Calculated properties

compound  space group  case  functional  remark  result
SiC  F-43m  interstitial Al at the C core of the 90° Shockley partial, Burgers vector 1/6⟨112⟩, line along ⟨110⟩, glide plane (111), core structure: glide set, with the double-period reconstruction, one defect per 12.3 Å of line  HSE06 on r2SCAN geometries  the same calculation in r2SCAN missed its lab check in Si  dislocation binding energy for a Fermi level 0.55 eV above the valence band maximum, positive if attractive 1.71 eV; dislocation binding energy for a Fermi level 2.23 eV above the valence band maximum, positive if attractive 5.02 eV
Si (silicon)  Fd$\bar{3}$m  interstitial Na in the core of the full 60° dislocation, Burgers vector 1/2⟨110⟩, line along ⟨110⟩, glide plane (111), core structure: glide set, with a 5/7 ring and its core atoms paired along the line, one defect per 15.4 Å of line  DFT (r2SCAN)  this method missed its lab check; the clean dislocation would itself be charged  segregation energy to the dislocation for charge state +1, sign chosen so that positive means attraction 1.96 eV
AlN  P63mc  interstitial Li at the threading screw (c-type) dislocation, Burgers vector [0001], line along [0001], lowest core structure found, one defect per 10.0 Å of line  DFT (r2SCAN)  this method missed its lab check in Si; the core shifts or is rebuilt, so it depends on the defects' spacing  segregation energy to the dislocation for charge state +1, sign chosen so that positive means attraction 2.72 eV
Ge (germanium)  Fd$\bar{3}$m  S replacing Ge at the 90° Lomer dislocation, Burgers vector 1/2⟨110⟩, line along ⟨110⟩, glide plane (001), core structure: 5/7 ring, one defect per 16.1 Å of line  DFT (r2SCAN)  this method missed its lab check in Si; may be much too strong, as the cell's other dislocations add to the shear; the crystal between the cell's cores is strongly sheared  segregation energy to the dislocation for charge state 0, sign chosen so that positive means attraction 1.39 eV